Computed values

Pb substituting for Ag in delafossite AgInO2 (space group R-3m) (1 in 7) was studied in PBEsol, where its unit cell dimension a equals 3.277 Å, its c equals 19.20 Å, its average distance from the dopant site to its 2 nearest neighbors equals 2.326 Å and its volume change per atom equals 2.102 %.